Simulation summary

tetragonal ZrTi2Pd4Sb4 in I-42m, no. 121 was studied in M06-SX (remark: doubtful: it includes the strain energy of another functional's geometry), where its mixing enthalpy with respect to I-42m Zr3Pd4Sb4 and I-42m Ti3Pd4Sb4 equals 10.51 meV per atom.